First-principles data

chromium manganese vanadium oxide CrMnV<sub>2</sub>O<sub>8</sub> (C2/m), -1% biaxial strain in the (001) plane / DFT (LDA) / volume 10.9 Å³/atom
Cd<sub>4</sub>TeS<sub>3</sub> (P-43m), +1.6% uniaxial strain along [111] / DFT (PBEsol) / hole mass (harmonic mean over directions) 0.203 m_e / energy relative to the unstrained cell 1.220 meV/atom / uniaxial stress, positive in tension 1.006 GPa